PBEsol gives Rb2SeI4 in I4/mmm a volume of 45 Å³ per atom.
HSE06 predicts that rhombohedral ScCd3AlO6 in R3m (16 GPa) has a lattice constant a of 3.238 Å, a lattice constant c of 44.02 Å, a density of 6.295 g/cm³, a mean distance to the nearest neighbour of 1.997 Å, a shortest distance from Al to its first shell of neighbours of 1.808 Å and a longest distance from Al to its first shell of neighbours of 1.870 Å.
HSE06 gives monoclinic ordered W0.5Mo0.5GeSi in Cm a density of states within about 0.2 eV of the Fermi level of 0.063 states/eV per atom.
PET-OMAD-S (machine-learned potential) predicts that AlB3N4 in P-43m (+3% uniaxial strain along [111]) has a mean lattice thermal conductivity at 300 K of 101.9 W/(m K), a lattice thermal conductivity across the c axis at 300 K of 108.6 W/(m K), a lattice thermal conductivity along the c axis at 300 K of 88.60 W/(m K) and a mean lattice thermal conductivity at 300 K with a single isotope of each element of 106.7 W/(m K).
PBEsol+DMFT gives monoclinic Ta2WNbC2 in Pm a largest lasting moment of a d shell in the paramagnet of 0.000 μB, a largest instantaneous moment of a d shell of 1.682 μB and a mass enhancement of the quasiparticles of 1.020.
HSE06 gives tetragonal LaZrPd2 in P4/mmm (remark: doubtful: it includes the strain energy of another functional's geometry) a formation energy of -0.8 eV per atom.
r2SCAN predicts that monoclinic CuAgB2S2Se2 in C2 ((010) in-plane biaxial strain of +0.8%) has a lowest optical phonon at the zone centre (negative if imaginary) of 39.96 cm⁻¹, a mean electronic relative permittivity of 8.030 and a long-wavelength refractive index (mean over directions) of 2.834.
r²SCAN-L gives CuCN2 in Cmcm (on the lattice of NiCN2) (remark: doubtful: a missing or small moment may come from starting with too little spin, or none) a density of states within about 0.4 eV of the Fermi level of 0.535 states/eV per atom.
HSE06 gives MoSi2-type Au2Al ((110) in-plane biaxial strain of +2%) a lowest optical phonon at the zone centre (negative if imaginary) of 66.68 cm⁻¹.
PBEsol predicts that rhombohedral ordered Cd0.25Zn0.75S0.75Se0.25 in R3m (+4.5% shear, axes [0001] and [11-20]) has a lowest optical phonon at the zone centre (negative if imaginary) of 40.40 cm⁻¹.
HISS predicts that ZrAu4 in I4/m has a calculated band gap of 0.0 eV.
PET-OMAD-S (machine-learned potential) gives hexagonal WRh5 in P-62m a volume of 14 Å³ per atom.
PET-OMAD-S (machine-learned potential) gives monoclinic MgSc2HfN4 in P2/m (+2% axial strain in the [100] direction) (remark: without LO-TO splitting) a highest zone-center phonon of 674 cm⁻¹.
r2SCAN gives CaBiO2I in Cmcm an electron effective mass of 0.61 electron masses.
r2SCAN gives tetragonal Lu2ZrIn in P4/mmm a formation energy of -0.3 eV per atom.
optB88-vdW gives triclinic Mg4Pt3AuAlGa in P1 (remark: doubtful: it includes the strain energy of another functional's geometry) a formation energy of -0.8 eV per atom.